First-principles data

Q: What does optB86b-vdW on r2SCAN geometries give for Cu diffusion by exchange with a vacancy in TiC (Fm$\bar{3}$m) (Ti-site substitutional–vacancy pair, vacancy also on the Ti site) (remark: not checked against measurements)?
A: The E$_{b}$(solute–vacancy), with E$_{b}$ > 0 for attraction is 1.96 eV.

Task: estimate the r2SCAN+rVV10 result for Ga/1T-HfS$_{2}$ monolayer with one upper-face S monovacancy (one Ga atom, no substrate) (as adsorbed, incident from above, supercell with 47 atoms in the sheet) (remark: the spin state depends on the k-mesh).
Answer: highest occupied level relative to vacuum on the atom side -5.05 eV and absolute LUMO level on the vacuum scale, atom side -4.96 eV

Q: What does HSE06 on r2SCAN geometries give for sp²-bonded a-BN with one extra Zn atom (ε$_{F}$ = E$_{g}$/2, referenced to the VBM) (remark: not checked against measurements; the glass is a bond-switching model; no lower charge was tried)?
A: The charge state with the lowest formation energy is 0.00 e.

Task: estimate the r²SCAN result for the CsCl-type NiAl(110) / about 10 Å of melt-quenched TaN / CsCl-type NiAl(110) junction (mean of 3 small samples, listed from the bottom up, close-packed rows parallel) (remark: this method missed its lab check; a learned potential made the glass).
Answer: lowest unrelaxed work of separation among the cuts 3.22 J/m^2 and work of separation with relaxation, at the weakest rigid cut 2.04 J/m^2